(CH3)3CNH2 on Ir(111) in the presence of preadsorbed Cp (1.9 × 10¹⁴ cm⁻²), periodic surface cell of 1.61 square nanometres by RPBE//rev-vdW-DF2 (remark: the same calculation in rev-vdW-DF2 missed its lab check on clean surfaces; the layer has a lower arrangement that the search missed) => chemisorption or physisorption energy (negative if bound) 0.02 eV
Rh(hfac)(CO)2 adsorbed on Rh(111) precovered with 7.6 O per nm², 1.57 nm² cell, hfac: hexafluoroacetylacetonate by r2SCAN+rVV10//rev-vdW-DF2 (remark: the same calculation in rev-vdW-DF2 missed its lab check on clean surfaces; the layer rearranges into a higher form than its reference, and a lower one may exist; the layer has a lower arrangement that the search missed; the search may have missed a lower arrangement of the layer; the slab's lower magnetic state isn't used) => chemisorption or physisorption energy (negative if bound) -2.48 eV, coverage-induced change in adsorption energy from the clean surface (positive if weaker) 1.78 eV
N2O adsorbed on Ru(0001) precovered with 2.9 PF3 per nm², 1.02 nm² cell by RPBE//rev-vdW-DF2 (remark: the same calculation in rev-vdW-DF2 missed its lab check on clean surfaces) => chemisorption or physisorption energy (negative if bound) 0.10 eV
pyridine adsorbed on amorphous Ta2O5 with 4.7 OH per nm², coverage 0.79 per nm², intact by rev-vdW-DF2//r2SCAN+rVV10 (remark: not checked against measurements; distant slab atoms move, so it may depend on the cell's size; one small patch, and a learned potential made the glass; the surface is metastable, as it has a lower form) => E_slab+ads − E_slab − E_ads,free -1.37 eV